{"formula": "Si: silicon with 2 Pt and 2 H added, structure 35f21c", "xc": "PBEsol", "energy from the start [eV]": 0.17}